DFT results

Within r²SCAN+SOC, a (100)-oriented surface of monoclinic V$_{6}$Mo in #12 (4.4 Å film) is found to have a WF of 3.78 eV.
The (010) surface of TaPd2 in Immm (7.7 Å film) was studied in rev-vdW-DF2, where its WF equals 4.69 eV.